Q: What does DFT (PBEsol) give for Ag$_{3}$Co$_{2}$Ti$_{3}$ (P$\bar{6}$2m, No. 189) (fixed Ti$_{3}$Co$_{2}$Cu$_{3}$ cell)?
A: The wavenumber of the lowest-lying optical phonon at the Brillouin zone centre (negative if imaginary) is 88.22 cm^-1.

Q: What does MS1 give for ordered Zr$_{0.5}$Ti$_{0.5}$PtSi (P$\bar{4}$m2, No. 115)?
A: The CBM effective mass is 0.56 m_0.

Task: estimate the DFT (PBEsol) result for C$_{2}$PSeTi$_{4}$ (P$\bar{6}$m2, No. 187).
Answer: cell volume per atom 12.6 Å^3/atom

Task: estimate the DFT-LDA result for LuNbSe$_{4}$ (C2/c, No. 15) (remark: doubtful: it includes the strain energy of another functional's geometry).
Answer: ΔH$_{f}$ -1.02 eV atom⁻¹

Task: estimate the HSE06 hybrid DFT result for LaRuCoAs2 (I-4m2).
Answer: wavenumber of the lowest-lying optical phonon at the Brillouin zone centre (negative if imaginary) 102.7 cm^-1

Q: What does r2SCAN meta-GGA give for CuPtZn$_{2}$ (Cmmm, No. 65)?
A: The λ$_{ep}$ is 0.351 and the mean free path l$_{e}$ of conduction electrons at 300 K is 14.09 nm.

Task: estimate the r2SCAN meta-GGA result for CaMg$_{5}$Se$_{6}$ (Cm, No. 8).
Answer: average nearest-neighbor distance around Mg (CN = 4) 2.586 angstrom and average nearest-neighbor distance around Ca (CN = 4) 2.803 angstrom

Task: estimate the PET-OMAD-S (machine-learned potential) result for Al$_{5}$Ir$_{4}$Rh (P4/m, No. 83).
Answer: bulk modulus 220 GPa

Task: estimate the HSE06+BSE result for aluminum antimonate (P2$_{1}$/c, No. 14).
Answer: n(589 nm) with excitonic effects 1.960

Task: estimate the r2SCAN meta-GGA result for AlGaInSb$_{3}$ (Cm, No. 8).
Answer: reciprocal of the direction-averaged inverse hole effective mass 0.084 m_0, maximum zone-centre phonon frequency ω$_{max}$ of the modelled cell 315.3 cm^-1 and energy relative to the composition-weighted average of Ga$_{2}$AlSb$_{3}$ and In$_{2}$AlSb$_{3}$ in their Cm forms 5.270 meV atom⁻¹

Task: estimate the r2SCAN meta-GGA result for ordered Sc$_{0.2}$In$_{0.6}$Al$_{0.2}$N (R3m, No. 160).
Answer: cell volume per atom 14.3 Å^3/atom

Q: What does DFT (PBEsol) give for In2Al2PAs3 (R3m) (+1.12% shear strain between [1-100] and [11-20])?
A: The wavenumber of the lowest-lying optical phonon at the Brillouin zone centre (negative if imaginary) is 41.58 cm^-1.